SnZn₂Ru₃ (P3̄m1, No. 164) | PBEsol | formation energy from the elements 0.05 eV atom⁻¹
PdTeBr (C2/m) | r²SCAN+rVV10 | formation energy from the elements -0.50 eV atom⁻¹